Computed values

Task: estimate the r²SCAN with HSE06 band edges result for a substitutional Cl impurity at the O site (ClO) in TiO₂-II (remark: further charges may be stable).
Answer: unpaired electrons (charge +1) 0.00 and unpaired electrons (charge 0) 1

Task: estimate the r²SCAN with HSE06 band edges result for a substitutional Si impurity at the Sb site (SiSb) in monoclinic ScSr₂SbO₆ (remark: further charges may be stable).
Answer: unpaired electrons (charge 0) 1 and unpaired electrons (charge -1) 0.00

Task: estimate the r²SCAN with HSE06 band edges result for a substitutional Cr impurity at the As site (CrAs) in BaAs₂O₆ (space group C2/c) (site 4e at 0 0.69 0.25).
Answer: unpaired electrons (charge +1) 0.00, unpaired electrons (charge 0) 1, unpaired electrons (charge -1) 2, unpaired electrons (charge -2) 3 and unpaired electrons (charge -3) 4

Task: estimate the r²SCAN with HSE06 band edges result for a Cd-on-Ga antisite (CdGa) in GaCd₂AgS₄ (space group I4̄2m).
Answer: unpaired electrons (charge 0) 1 and unpaired electrons (charge -1) 0.00

Q: What does r²SCAN with HSE06 band edges give for a substitutional Al impurity at the Ti site (AlTi) in lithium niobate-type TiMgO₃ (remark: further charges may be stable)?
A: The unpaired electrons (charge 0) is 1 and the unpaired electrons (charge -1) is 0.00.

Q: What does r²SCAN with HSE06 band edges give for a substitutional Cl impurity at the F site (ClF) in t-AlF₃ (site 8j at 0.12 0.12 0.09)?
A: The unpaired electrons (charge +2) is 0.00, the unpaired electrons (charge +1) is 1 and the unpaired electrons (charge 0) is 0.00.

Q: What does r²SCAN with HSE06 band edges give for Si on Al's site in AlVO4 (space group P-1) (site 2i at 0.46 0.38 0.71) (remark: further charges may be stable)?
A: The unpaired electrons (charge +1) is 0.00 and the unpaired electrons (charge 0) is 1.

Task: estimate the r²SCAN with HSE06 band edges result for interstitial As in cubic BAs (space group F-43m).
Answer: unpaired electrons (charge +1) 0.00, unpaired electrons (charge 0) 1 and unpaired electrons (charge -1) 0.00

Task: estimate the r²SCAN with HSE06 band edges result for a vacancy on the Mg sublattice (VMg) in Mg₈B₅N₁₀I (space group Imma) (site 8i at 0.2 0.25 0.03).
Answer: unpaired electrons (charge -1) 1 and unpaired electrons (charge -2) 0.00

Task: estimate the r²SCAN with HSE06 band edges result for a Cu-on-Sn antisite (CuSn) in stannite SnBeCu₂S₄ (remark: further charges may be stable).
Answer: unpaired electrons (charge -1) 2

Task: estimate the r²SCAN+rVV10 with HSE06 band edges result for a substitutional C impurity at the As site (CAs) in AlK₃As₂ (space group P1̄) (site 2i at 0.37 0.28 0.65) (remark: further charges may be stable).
Answer: unpaired electrons (charge +2) 1 and unpaired electrons (charge 0) 1

Task: estimate the r²SCAN+rVV10 with HSE06 band edges result for a vacancy on the Sb sublattice (VSb) in InSbSe (space group Cm) (site 2a at 0.68 0 0.56).
Answer: unpaired electrons (charge +1) 0.00, unpaired electrons (charge 0) 1 and unpaired electrons (charge -1) 0.00

Q: What does r²SCAN with HSE06 band edges give for a vacancy on the N sublattice (VN) in 4H-AlN (site 2a at 0 0 0.31)?
A: The unpaired electrons (charge +3) is 0.00, the unpaired electrons (charge +2) is 1, the unpaired electrons (charge +1) is 0.00, the unpaired electrons (charge 0) is 1 and the unpaired electrons (charge -1) is 0.00.

Task: estimate the r²SCAN with HSE06 band edges result for the S self-interstitial (Sᵢ) in 15R-ZnS.
Answer: unpaired electrons (charge +1) 1, unpaired electrons (charge 0) 0.00 and unpaired electrons (charge -2) 0.00

Q: What does r²SCAN with HSE06 band edges give for the Sc self-interstitial (Scᵢ) in scheelite-type VScO₄ (space group I4₁/a)?
A: The unpaired electrons (charge +3) is 0.00, the unpaired electrons (charge +2) is 1, the unpaired electrons (charge +1) is 2 and the unpaired electrons (charge 0) is 3.

Task: estimate the r²SCAN with HSE06 band edges result for the Rb self-interstitial (Rbᵢ) in RTP (RbTiO₅P) (remark: further charges may be stable).
Answer: unpaired electrons (charge +1) 0.00 and unpaired electrons (charge 0) 1